DFT results

Sr<sub>2</sub>PdCuAs<sub>4</sub> (space group Amm2) was studied in r2SCAN meta-GGA (remark: doubtful), where its density of states N(E) averaged over approximately E<sub>F</sub> ± 0.2 eV equals 0.373 states/eV per atom.
Within r2SCAN meta-GGA, Sc<sub>6</sub>Ru<sub>4</sub>CuAu (space group I4/mmm) is found to have a D<sub>calc</sub> of 7.610 g/cm3, an average nearest-neighbour interatomic distance of 2.764 Å, a lattice parameter a of 4.600 Å, a cell parameter along the c axis of 19.28 Å, an average bond length from Au to its 14 closest atoms of 3.033 Å and an average bond length from Cu to its 14 closest atoms of 3.031 Å.
The (110) surface of Zr4TiC5 (space group I4/mmm) (9.2 Å film) was studied in DFT-LDA, where its calculated bandgap equals 0.0 eV.
Ga-site Sn in CaGaAlS<sub>4</sub> (space group C2/c) (1 in 6) was studied in SCAN0, where its calculated gap between the highest occupied and lowest unoccupied levels equals 1.759 eV, its net spin magnetisation per cell equals 1 Bohr magnetons and its largest local magnetic moment (spin contribution) equals 0.209 Bohr magnetons.